Relaxed structures from a DFT study of an In dangling bond (backed by two As and two O) near the interface of Al2O3 on In-terminated InAs(001)

They can include metastable forms and reference structures, such as a clean host or a free molecule. Learned potentials proposed many of the starting structures, and made any amorphous part.

A reaction's end (Al62As40H4In48NO104, net moment 1 μB), relaxed in HSE06:
259
Lattice="12.2171 0 0 0 12.2171 0 -0.1269 -0.2775 28.9809" pbc="T T T"
In 3.303 5.451 0.017
In 2.687 0.163 0.309
In 6.301 8.782 0.512
In 11.932 8.993 0.515
In 6.15 3.008 0.636
In 8.93 6.14 0.566
In 9.277 11.795 0.639
As 1.395 4.208 1.448
As 4.441 7.336 1.629
As 4.385 1.489 1.848
As 1.44 10.576 1.765
As 10.732 1.336 1.891
As 7.411 10.615 1.987
As 7.538 4.595 2.129
As 10.602 7.415 2.095
In 0.057 5.8 3.235
In 2.981 8.968 3.188
In 9.141 2.923 3.349
In 2.846 3.007 3.325
In 9.03 9.044 3.425
In 0.015 12.063 3.431
In 5.875 12.157 3.42
In 5.886 6.063 3.474
As 7.533 1.421 4.843
As 1.476 7.451 4.77
As 4.418 10.499 4.841
As 1.46 1.429 4.926
As 10.682 4.42 4.862
As 4.387 4.464 4.909
As 7.482 7.553 4.939
As 10.607 10.571 4.89
In 9.07 5.96 6.321
In 12.135 8.967 6.325
In 5.989 2.938 6.367
In 12.11 2.903 6.441
In 2.923 6.015 6.441
In 5.982 9.078 6.44
In 2.958 12.063 6.392
In 9.044 12.097 6.382
As 4.483 1.389 7.897
As 10.543 1.406 7.931
As 1.396 4.461 7.938
As 7.525 4.467 7.877
As 4.482 7.523 7.949
As 10.569 7.484 7.866
As 1.4 10.541 7.875
As 7.516 10.603 7.937
In 2.928 2.907 9.408
In 9.013 2.948 9.435
In 12.027 5.941 9.43
In 6 5.958 9.446
In 9.049 9.02 9.394
In 2.975 9.096 9.421
In 12.089 12.076 9.395
In 6.003 -0.085 9.469
As 1.408 7.506 10.818
As 1.372 1.404 10.942
As 4.465 4.389 10.947
As 10.557 10.574 10.916
As 7.501 1.462 11.009
As 10.544 4.404 11.022
As 7.544 7.489 10.951
As 4.456 10.638 10.992
In 2.866 5.947 12.333
In -0.016 9.081 12.322
In 9.056 -0.094 12.45
In 5.993 9.026 12.422
In 2.917 -0.024 12.513
In 9.027 5.95 12.523
In 12.036 2.822 12.551
In 5.921 2.894 12.588
As 4.238 7.609 13.79
As 10.749 7.582 13.865
As 7.436 10.663 13.938
As 1.374 4.459 13.96
As 1.36 10.633 13.958
As 7.297 4.54 14.133
As 10.58 1.264 14.185
As 4.378 1.413 14.196
H 7.956 7.096 14.95
In 9.412 9.51 15.149
In 8.671 2.634 15.339
In 3.107 3.305 15.533
In 0.023 6.041 15.523
In 5.418 6.113 15.543
H 9.407 6.61 15.53
In 2.887 9.21 15.503
In 12.046 11.805 15.737
In 5.813 11.936 15.704
N 8.47 6.896 15.797
O 7.15 1.349 16.003
O 4.676 10.145 16.112
H 8.055 6.054 16.212
O 11.122 9.97 16.33
O 3.898 5.019 16.537
O 10.868 5.279 16.747
O 6.39 7.673 16.724
O 1.367 6.748 17.036
O 3.798 7.682 17.064
O 8.36 9.781 17.143
Al 5.148 8.804 17.166
O 1.211 0.103 17.251
O 2.375 2.627 17.369
O 8.922 2.653 17.402
Al 7.984 8.03 17.505
O 1.793 9.652 17.509
Al 3.002 6.132 17.646
Al 7.274 1.349 17.764
O 11.476 1.798 17.796
O 9.809 7.79 17.763
O 6.029 0.063 17.932
Al 9.895 6.013 17.92
Al 10.832 9.213 17.904
Al 0.938 1.696 17.981
O 8.259 5.345 17.982
Al 1.384 8.107 18.169
O 8.684 0.429 18.392
Al 1.879 11.174 18.405
Al 8.685 10.918 18.47
Al 8.25 3.743 18.601
O 5.648 9.627 18.595
Al 9.994 1.729 18.7
O 6.753 2.769 18.756
O 10.438 10.668 18.811
O 3.436 11.54 18.942
Al 2.951 3.135 18.979
O 2.616 4.865 18.999
O 12.077 8.497 18.983
Al 5.102 11.251 18.995
O 7.485 7.731 19.198
O 2.523 7.343 19.278
O 5.555 5.121 19.442
O 1.616 2.136 19.638
O 10.153 5.925 19.628
O 9.257 3.015 19.858
Al 6.43 6.497 19.888
O 8.045 10.192 19.893
O 0.792 11.546 19.884
O 4.253 2.638 20.084
Al 5.818 3.534 20.054
Al 6.569 9.145 20.142
Al 11.2 11.511 20.165
O 10.631 0.933 20.301
O 0.312 6.197 20.402
O 5.306 7.802 20.381
O 11.589 3.387 20.54
Al 1.996 5.669 20.48
Al 11.65 7.818 20.592
Al 3.607 7.906 20.56
Al 11.246 5.041 20.665
O 5.558 10.795 20.753
Al 9.16 6.568 20.992
O 9.902 8.149 21.011
Al 0.88 2.797 21.1
O 7.525 6.067 21.235
O 2.994 9.414 21.223
Al 1.547 -0.055 21.423
Al 10.128 2.381 21.377
Al 8.922 9.734 21.398
O 3.133 6.516 21.521
O 10.604 10.53 21.517
O 3.304 0.092 21.622
Al 4.247 1.644 21.638
O 6.72 3.581 21.577
O 1.747 4.235 21.637
O 5.943 1.094 21.658
O 7.364 8.808 21.898
Al 4.094 10.659 21.913
O 10.184 5.482 21.977
O 0.295 8.292 21.987
O 0.847 1.392 22.141
Al 6.601 11.74 22.227
O 8.792 1.667 22.341
O 8.276 11.17 22.306
O 0.845 10.929 22.447
Al 1.671 9.339 22.497
Al 7.101 2.176 22.616
Al 7.103 5.125 22.706
O 3.839 2.707 22.916
O 11.003 2.966 22.976
O 5.309 5.153 23.013
Al 4.07 6.405 22.987
Al 11.426 10.749 23.089
O 4.849 7.917 23.184
O 5.369 10.933 23.158
Al 8.99 0.182 23.428
Al 1.578 4.597 23.435
Al 6.561 8.154 23.35
O 10.86 0.2 23.498
O 8.446 4.301 23.534
O 0.188 5.612 23.477
O 3.015 10.412 23.581
Al 12.082 1.685 23.68
Al 10.526 4.933 23.668
O 7.178 0.568 23.78
Al 0.051 7.446 23.839
O 1.8 8.244 23.825
Al 4.801 3.709 23.922
O 7.271 6.62 23.917
O 2.923 5.603 24.098
O 6.341 2.817 24.184
O 11.493 9.38 24.185
O 1.122 3.138 24.305
O 10.511 6.72 24.322
Al 4.268 11.318 24.428
O 6.59 9.058 24.947
O 8.941 11.316 24.931
O 4.494 0.685 25.045
Al 8.344 3.619 25.14
Al 2.626 9.205 25.07
O 0.592 0.919 25.267
Al 6.502 1.263 25.326
O 10.078 4.152 25.363
Al 7.497 10.45 25.516
O 4.495 4.41 25.56
Al 7.263 6.368 25.7
O 0.432 7.581 25.703
Al 3.623 6.013 25.786
O 3.501 7.829 25.804
O 4.225 10.17 25.757
O 8.186 2.005 25.906
Al 1.33 2.459 25.909
Al 11.968 9.276 25.91
Al 10.398 6.871 26.041
O 1.419 10.195 26
Al 5.161 8.458 26.082
O 7.241 4.612 26.161
O 6.458 11.714 26.2
O 5.632 6.758 26.271
Al 0.654 11.793 26.435
O 8.674 7.082 26.463
O 11.369 10.912 26.455
Al 9.687 11.175 26.546
Al 4.118 1.339 26.64
O 5.662 2.181 26.726
O 2.762 2.292 26.789
Al 5.67 3.961 26.77
Al 10.931 4.045 26.888
O 10.689 8.412 26.904
O 8.422 9.957 26.919
O 0.219 3.16 27.049
O 11.447 5.728 27.029
O 2.401 5.704 27.073
Al 0.821 6.618 27.14
Al 5.138 10.942 27.1
Al 8.731 1.797 27.621
O 9.46 0.198 27.713
O 5.54 9.336 27.662
O 4.072 -0.082 27.756
Al 9.079 8.563 27.754
O 10.094 2.882 27.926
O 0.941 0.357 28.017
H 9.217 5.071 28.093
O 5.034 4.247 28.391
O 0.946 7.575 28.545
In 11.974 2.072 28.835
O 7.556 1.678 28.859
O 7.975 7.713 28.897
O 10.005 9.7 28.971

A reaction's end (Al62As40H4In48NO104, net moment 1 μB), relaxed in HSE06:
259
Lattice="12.2171 0 0 0 12.2171 0 -0.1269 -0.2775 28.9809" pbc="T T T"
In 3.302 5.484 0.015
O 10.147 10.044 0.037
In 2.713 0.215 0.323
In 8.957 6.16 0.548
In 6.32 8.784 0.505
In 11.944 9.034 0.511
In 6.168 3.046 0.611
In 9.262 11.861 0.634
As 1.419 4.205 1.444
As 4.475 7.335 1.642
As 1.488 10.585 1.752
As 10.76 1.366 1.886
As 4.439 1.503 1.858
As 7.439 10.62 1.994
As 7.583 4.593 2.123
As 10.646 7.412 2.081
In 0.102 5.804 3.228
In 3.023 8.972 3.19
In 2.886 3.007 3.324
In 9.178 2.935 3.365
In 9.073 9.045 3.402
In 0.052 12.064 3.411
In 5.922 12.157 3.432
In 5.936 6.046 3.475
As 1.542 7.431 4.777
As 4.479 10.479 4.85
As 1.517 1.403 4.919
As 7.597 1.401 4.86
As 4.453 4.437 4.914
As 10.749 4.408 4.871
As 7.554 7.528 4.93
As 10.668 10.548 4.881
In 9.145 5.945 6.331
In -0.018 8.945 6.323
In 6.051 2.907 6.383
In 12.177 2.872 6.442
In 3.008 5.994 6.443
In 6.05 9.036 6.434
In 3.015 12.036 6.395
In 9.115 12.066 6.386
As 4.564 1.332 7.911
As 10.627 1.36 7.937
As 1.515 4.397 7.925
As 7.604 4.434 7.88
As 10.679 7.43 7.884
As 1.482 10.493 7.883
As 7.604 10.54 7.93
As 4.576 7.477 7.968
In 3.028 2.852 9.434
In 9.088 2.903 9.428
In -0.028 5.888 9.425
In 3.059 9.045 9.435
In 9.139 8.961 9.391
In 12.172 12.021 9.403
In 6.092 5.9 9.477
In 6.082 12.044 9.47
As 1.57 7.416 10.859
As 10.673 10.482 10.911
As 1.474 1.33 10.957
As 7.595 1.374 10.975
As 4.567 4.318 10.987
As 10.695 4.33 10.966
As 7.647 7.439 10.961
As 4.535 10.568 11.022
In 0.097 8.973 12.327
In 3.02 5.882 12.441
In 9.31 6.001 12.439
In 9.161 12.037 12.413
In 6.082 8.956 12.464
In 3.017 -0.077 12.56
In 6.007 2.76 12.587
In 12.155 2.769 12.553
As 7.856 4.209 13.821
As 4.558 7.364 13.927
As 10.861 7.542 13.895
As 7.503 10.662 13.892
As 1.425 4.402 13.996
As 1.5 10.495 13.967
As 10.761 1.089 14.132
As 4.442 1.367 14.278
H 6.962 4.898 14.914
H 7.179 7.612 15.066
In 9.273 9.267 15.161
In 8.892 2.38 15.361
H 8.496 6.715 15.386
In 3.063 9.008 15.4
In -0.037 5.936 15.538
In 3.05 3.205 15.644
N 8.012 7.567 15.642
In 12.114 11.604 15.715
In 5.888 11.803 15.735
O 7.22 1.253 15.974
In 5.463 5.909 16.097
O 4.817 9.948 16.135
O 11.016 9.908 16.289
O 10.726 5.123 16.628
O 3.683 4.937 16.678
O 3.702 7.625 17.044
O 1.228 6.711 17.077
O 8.266 9.787 17.249
O 1.146 0.069 17.258
O 8.862 2.675 17.386
Al 5.063 8.708 17.384
O 2.276 2.562 17.46
O 6.199 7.361 17.528
O 9.757 7.729 17.541
O 1.743 9.633 17.477
Al 7.925 8.019 17.553
Al 7.214 1.351 17.744
O 11.374 1.741 17.711
Al 2.824 6.091 17.744
Al 9.778 5.955 17.755
O 5.961 0.082 17.92
Al 10.724 9.185 17.873
Al 0.818 1.646 18.035
O 8.117 5.361 17.957
Al 1.284 8.119 18.155
O 8.617 0.446 18.398
Al 1.857 11.133 18.378
Al 8.634 10.938 18.513
Al 8.144 3.75 18.574
Al 9.925 1.733 18.656
O 6.648 2.774 18.707
O 5.695 9.677 18.651
O 10.391 10.66 18.798
O 3.413 11.482 18.935
O 11.979 8.505 18.974
Al 5.089 11.274 19.041
Al 2.764 3.102 19.096
O 2.448 4.838 19.091
O 2.467 7.367 19.243
O 5.452 5.119 19.343
O 7.735 7.757 19.388
O 10.056 6.007 19.473
Al 6.39 6.526 19.597
O 1.418 2.109 19.718
O 9.112 2.963 19.829
O 0.78 11.51 19.861
Al 5.715 3.557 20.019
O 8.008 10.281 19.972
O 4.152 2.642 20.124
Al 11.194 11.507 20.126
O 10.619 0.937 20.239
Al 6.575 9.172 20.226
O 11.466 3.507 20.285
O 5.289 7.807 20.264
O 0.212 6.251 20.425
Al 3.584 7.872 20.528
Al 11.082 5.131 20.567
Al 1.845 5.619 20.567
Al 11.598 7.864 20.623
Al 8.942 6.783 20.685
O 5.55 10.795 20.8
O 9.878 8.252 20.985
O 7.395 6.076 21.106
Al 0.543 2.778 21.227
O 3.001 9.382 21.244
Al 10.073 2.369 21.261
Al 1.6 -0.084 21.364
Al 8.925 9.797 21.431
O 6.655 3.598 21.539
O 3.058 6.503 21.499
O 10.613 10.591 21.527
O 3.353 0.044 21.614
O 5.938 1.096 21.637
Al 4.22 1.635 21.664
O 1.553 4.215 21.691
O 10.055 5.687 21.864
O 7.346 8.854 21.945
O 0.267 8.321 22.023
Al 4.109 10.616 21.957
O 1.021 1.326 22.173
Al 6.596 11.753 22.244
O 8.288 11.224 22.349
O 8.812 1.76 22.397
O 0.881 10.921 22.43
Al 1.684 9.333 22.511
Al 7.074 2.198 22.567
O 11.297 2.74 22.561
Al 7.054 5.208 22.607
O 3.903 2.681 22.979
O 5.259 5.201 22.977
Al 3.999 6.424 22.965
O 4.804 7.941 23.106
Al 11.463 10.777 23.08
O 5.389 10.934 23.199
Al 1.371 4.626 23.437
Al 6.509 8.197 23.376
Al 8.999 0.239 23.457
O 10.885 0.203 23.544
O 8.464 4.484 23.465
O 0.009 5.691 23.511
Al -0.023 1.579 23.628
Al 10.263 5.313 23.615
O 3.04 10.4 23.611
O 7.159 0.625 23.77
Al -0.004 7.547 23.828
Al 4.836 3.764 23.91
O 7.208 6.672 23.949
O 1.788 8.258 23.869
O 2.783 5.603 24.047
O 6.435 2.932 24.165
O 11.529 9.435 24.213
O 1.014 3.149 24.311
O 10.395 6.964 24.327
Al 4.281 11.334 24.456
Al 8.283 3.671 25.034
O 6.568 9.11 24.975
O 8.932 11.38 24.956
O 4.512 0.709 25.054
Al 2.681 9.207 25.083
O 0.709 0.876 25.247
O 10.054 4.215 25.232
Al 6.516 1.317 25.321
O 4.516 4.571 25.527
Al 7.499 10.492 25.542
Al 3.394 5.978 25.711
Al 7.328 6.458 25.747
O 0.355 7.571 25.715
O 3.591 7.777 25.765
O 4.216 10.188 25.802
O 8.197 2.055 25.859
Al 1.324 2.462 25.888
Al 11.999 9.321 25.939
O 1.454 10.168 26.05
O 7.268 4.677 26.13
Al 10.455 6.983 26.067
Al 5.218 8.469 26.189
O 6.466 11.768 26.219
O 8.748 7.158 26.511
O 11.401 10.964 26.463
Al 9.714 11.226 26.547
Al 0.713 11.796 26.454
Al 4.123 1.431 26.616
O 5.863 6.904 26.557
O 5.657 2.3 26.661
O 2.783 2.415 26.737
Al 5.682 4.098 26.754
Al 10.9 4.056 26.766
O 8.453 10.003 26.933
O 0.176 3.15 26.997
O 11.396 5.733 27.02
O 10.748 8.489 26.993
O 2.3 5.686 27.063
Al 5.129 11.02 27.116
Al 0.753 6.616 27.17
Al 8.723 1.844 27.573
O 4.071 0.019 27.745
O 9.488 0.258 27.706
O 5.525 9.44 27.733
Al 9.106 8.619 27.795
O 10.066 2.947 27.867
O 0.982 0.406 28.015
H 9.112 5.071 28.067
O 5.028 4.289 28.385
O 0.943 7.565 28.567
O 7.539 1.688 28.803
In 11.938 2.115 28.796
O 8.032 7.771 28.96
